Calculated properties

Crystal  Symmetry  System  Theory  Result
K4SnGeSe6  P1  Sn-119 Moessbauer spectrometry  r2SCAN+rVV10  Sn Mössbauer isomer shift with respect to CaSnO3 or SnO2 1.50 mm/s; quadrupolar splitting for Sn 1.12 mm/s; tin electric field gradient (V_zz) 11.7 ×10²¹ V/m²; EFG asymmetry parameter η at the Sn site 0.99
NbCrNi  Amm2  -  DFT (r2SCAN)  theoretical VBM–CBM gap 0.00 eV
cobalt fluoroborate  C2/c  -  r2SCAN+U+rVV10  stiffness coefficient c44 10.9 GPa; stiffness coefficient c55 15.4 GPa; stiffness coefficient c66 10.8 GPa; stiffness coefficient c15 -9.5 GPa; stiffness coefficient c25 -1.2 GPa; stiffness coefficient c35 1.0 GPa
LaIrP  I41md  -  DFT (r2SCAN)  mean interband ε″ (800–2500 nm) 21